{"formula": "monoclinic InAlP2(010)", "sg": "Cm", "case": "4.0 Å thick film", "xc": "PBEsol", "mean nearest-neighbour (NN) spacing [Å]": 2.351, "vertical distance between the film's topmost and bottommost nuclei [Å]": 2.860, "shortest interatomic contact [Å]": 2.305}
{"formula": "trigonal Hf3TiS8", "sg": "P-3m1", "case": "isolated sheet, 3L", "xc": "PBE+D3(BJ)", "mean nearest-neighbour (NN) spacing [Å]": 2.481, "thickness between the outermost atoms [Å]": 14.37, "average layer spacing d_avg [Å]": 5.708}